Crystal & Case & Method & Voronoi spin population of the atom [electrons] \\
\hline
Si-I & Al-C pair ($\mathrm{Al_{Si}}$–$\mathrm{C_{i}}$), charge 0, spin 1/2, about C2v symmetry, nucleus: Si with 4 Si at 2.33 to 2.36 Å, 3.24 Å from the atom with the most spin, mean of 4 alike & PBEsol on HSE06 geometries & 0.035 \\